Computed values

PBE gives LiBe2CdGe (P4/nmm) a crystallographic density D_x of 4.407 g/cm3, an average nearest-neighbor distance of 2.529 Å, a lattice parameter a of 3.658 Å, a c-axis lattice parameter of 11.83 Å and an average of the 5 shortest interatomic distances from the Cd site of 2.601 Å. r²SCAN+rVV10 predicts that AlTaSe4 (P-6m2) (remark: doubtful) has an electronic DOS in a window of about ±0.4 eV centered on the Fermi energy of 0.666 states/eV per atom.